Calculated properties

Cu2CN2 (I4/mmm) by WC → formation enthalpy 0.40 eV per atom
monoclinic Ni4B3 by DFT-r2SCAN → DOS within ~0.4 eV of EF 0.413 states/eV per atom